First-principles data

Calculations on orthorhombic Al3As2Sb (space group Imm2) with DFT-PBE yield a lattice constant a of 4.172 Å, a unit cell dimension b of 12.51 Å, a lattice constant c of 5.891 Å, a density of 3.808 g/cc, an average nearest-neighbor distance of 2.515 Å and a d_min(As–first shell) of 2.487 Å. With DFT-PBE, we obtain for tetragonal CrTiCN (space group P4/mmm) (remark: not the ground state) a density of states within about 0.2 eV of the Fermi energy of 0.571 states/eV per atom, an average Fermi velocity of 3.029 10⁵ m/s, an electron spin polarization in an energy window around EF of 53.70 %, a Hill shear modulus of 172.9 GPa, a Young's modulus (Voigt–Reuss–Hill average) of 419.0 GPa and a second-order elastic constant C11 of 468.5 GPa. With PBE+D3(BJ), we obtain for TaWMo2Se8 (space group Cm) (+0.75% uniaxial strain along [001]) a cell volume per atom of 20.2 A^3/atom. Calculations on tetragonal SRO (space group I4/mcm) (+1% uniaxial strain along [001]) with DFT-PBE yield a net magnetization of 0.37 Bohr magnetons per atom. When unstrained SrRuO3 (perovskite) is measured, the saturation moment per atom is 0.32 μB (approximate, ground state). Calculations on Fe2HfO4 (space group Fd-3m) with DFT (LDA) yield a density of states within about 0.4 eV of the Fermi energy of 0.589 states/eV per atom, an electron spin polarization in an energy window around EF of -99.73 % and a maximum site-projected spin moment of 3.547 μB. Calculations on BAl3Sb2As2 (space group Amm2) with PBE+D4 yield a Hill shear modulus of 40.03 GPa, a Young's modulus (Voigt–Reuss–Hill average) of 100.8 GPa, a Hill-averaged Poisson ratio of 0.259, a Vickers hardness (empirical model) of 6.045 GPa, a longitudinal wave velocity of the polycrystalline aggregate of 5.327 km/s and an aggregate shear-wave velocity VS of 3.040 km/s. With DFT-PBE, we obtain for monoclinic ruthenium palladium germanide RuPdGe2 (space group P2_1) (+1.2% biaxial strain in the (001) plane) a lattice constant a of 4.950 Å, a unit cell dimension b of 5.003 Å, a lattice constant c of 4.920 Å, a density of 9.617 g/cc, an average nearest-neighbor distance of 2.510 Å and a d_min(Pd–first shell) of 2.540 Å. With PET-OMat-S (machine-learned potential), we obtain for Ni2ZnPb (space group Fm-3m) a longitudinal wave velocity of the polycrystalline aggregate of 3.482 km/s, an aggregate shear-wave velocity VS of 1.216 km/s and an elastic Debye temperature θD of 167.4 K.